DFT results

rMS-RPBEl predicts that 1T-TaS$_{2}$ has a near-Fermi-level density of states (DOS, window half-width ≈ 0.2 eV) of 0.503 states/eV per atom and a mean carrier speed at the Fermi energy of 5.288 10⁵ m/s.
PBEsol predicts that Y$_{3}$Pt$_{2}$Ni$_{3}$ [P$\bar{6}$2m] has a near-Fermi-level density of states (DOS, window half-width ≈ 0.2 eV) of 0.483 states/eV per atom.
r2SCAN gives Hf$_{5}$ScRh$_{4}$ [P4/mmm] a near-Fermi-level density of states (DOS, window half-width ≈ 0.2 eV) of 0.902 states/eV per atom.
vdW-DF3-opt2 predicts that GeSi$_{7}$ [R$\bar{3}$m] ((0001) in-plane biaxial strain of +1.6%) has a near-Fermi-level density of states (DOS, window half-width ≈ 0.2 eV) of 0.465 states/eV per atom, an E(ε) − E(0) of 5.144 meV per atom and an average in-plane normal stress (+ tensile, − compressive) of 2.250 GPa.
AM05 predicts that TaMoAuAl$_{5}$ [Pmm2] has a near-Fermi-level density of states (DOS, window half-width ≈ 0.2 eV) of 0.307 states/eV per atom.
vdW-DF3-opt2 predicts that ZrRhAl5 [P4/mmm] (-2.4% biaxial strain in the (100) plane, other dimensions held) has a near-Fermi-level density of states (DOS, window half-width ≈ 0.2 eV) of 0.320 states/eV per atom, an E(ε) − E(0) of 19.31 meV per atom and an average in-plane normal stress (+ tensile, − compressive) of -7.968 GPa.
HSE06 predicts that HgScAu [P-62m] has a near-Fermi-level density of states (DOS, window half-width ≈ 0.2 eV) of 0.550 states/eV per atom.
BEEF-vdW predicts that V$_{6}$Ga$_{2}$C [I4/mmm] ((100) in-plane biaxial strain of +0.75%) (remark: doubtful: the cells may differ in a second way, such as a distortion that only some of them made, so their differences needn't come from the stated change) has a near-Fermi-level density of states (DOS, window half-width ≈ 0.2 eV) of 0.785 states/eV per atom.
WC gives TiRh4Al5 [P4/mmm] (-1.5% biaxial strain in the (001) plane) a near-Fermi-level density of states (DOS, window half-width ≈ 0.2 eV) of 0.326 states/eV per atom.
LDA gives WNi$_{5}$Al$_{4}$ [P4/mmm] a near-Fermi-level density of states (DOS, window half-width ≈ 0.2 eV) of 0.583 states/eV per atom.
vdW-DF-C09 gives Sn2GeSi [R3m] a near-Fermi-level density of states (DOS, window half-width ≈ 0.2 eV) of 0.101 states/eV per atom.
r2SCAN predicts that RhAu$_{8}$ [I4/mmm] (uniaxial strain ε = -1.5% along [001]) has a near-Fermi-level density of states (DOS, window half-width ≈ 0.2 eV) of 0.504 states/eV per atom, an E(ε) − E(0) of 0.351 meV per atom and a σ (uniaxial, tension positive) of -0.313 GPa.